Calculated properties

At the HSE06 (partly with r²SCAN force constants) + T-matrix and Boltzmann transport level, vanadium on the Si site in 4H-carborundum (1×10²⁰ cm⁻³ defects of charge +1 on quasi-cubic Si sites of the 4H lattice, ignoring scattering by free carriers) (remark: the same calculation in r2SCAN missed its lab check on dopants that give free carriers; the defect's scattering is probably a little low; from a small supercell, whose images affect the defect strongly) shows an average rate of phonon scattering by defects at 2 THz of 0.18 ns⁻¹, an average rate of phonon scattering by defects at 3 THz of 0.97 ns⁻¹, an average rate of phonon scattering by defects at 4 THz of 3.6 ns⁻¹, an average rate of phonon scattering by defects at 6 THz of 56 ns⁻¹, an average rate of phonon scattering by defects at 8 THz of 130 ns⁻¹ and an average rate of phonon scattering by defects at 12 THz of 61 ns⁻¹.

At the PBEsol (partly with r²SCAN force constants) + T-matrix and Boltzmann transport level, Sb on the Ga site (Sb_Ga) in β-gallia (space group C2/m) (neutral defects on octahedrally coordinated Ga sites at 1×10²⁰ cm⁻³) (remark: the same calculation in r2SCAN missed its lab check) shows an average rate of phonon scattering by defects at 1.5 THz of 100 ns⁻¹, an average rate of phonon scattering by defects at 2 THz of 43 ns⁻¹, an average rate of phonon scattering by defects at 3 THz of 93 ns⁻¹, an average rate of phonon scattering by defects at 4 THz of 78 ns⁻¹ and an average rate of phonon scattering by defects at 6 THz of 75 ns⁻¹.